HSE06 run on 3C-carborundum in F-43m, #216, Si-site Ge, neutral charge state finished: Ge–C interatomic distance (4 closest C neighbours) = 1.95 Å, force constant k of the Ge–C stretch (4 nearest C atoms) = 11.2 eV/Å²